LaAlO3 (P21/m) by r2SCAN -> θD from elastic constants 479.1 K
orthorhombic Ca2 Ge6 Pd1 Pt1 (Amm2) by PET-OMat-S (machine-learned potential) -> θD from elastic constants 198.8 K
V5Os (Cmmm) by PBEsol -> θD from elastic constants 408.3 K
cubic Mg1 Ni2 Ti1 (Fm-3m) by PBEsol -> θD from elastic constants 423.6 K